Crystal; Symmetry; System; Method; Remark; Result
1T-hafnium disulfide; #164; Al in an interstitial position; DD-RSH-CAM; -; nearest-neighbour Al–S distance, charge state +3 2.44 Å
3R-MoS2; R3m; Al on Mo's site; r²SCAN+rVV10; this charge state isn't settled; "nearest-neighbour Al–S distance, charge state 0 2.40 Å; off-center displacement of Al (charge state 0) 0.01 Å"
wurtzite cadmium sulphide; #186; substitutional Al impurity at the Cd site; r²SCAN+rVV10; -; "nearest-neighbour Al–S distance, charge state +1 2.28 Å; off-center displacement of Al (charge state +1) 0.02 Å"
ordered GeSe0.75S0.25; #2; substitutional Al impurity at the Ge site, an ordered alloy, on the 2i site with 1 S + 2 Se neighbours at a mean 2.53 Å; HSE06; -; "nearest-neighbour Al–S distance, charge state +1 2.27 Å; off-center displacement of Al (charge state +1) 0.73 Å; nearest-neighbour Al–S distance, charge state 0 2.33 Å; off-center displacement of Al (charge state 0) 0.23 Å; nearest-neighbour Al–S distance, charge state -1 2.38 Å; off-center displacement of Al (charge state -1) 0.11 Å"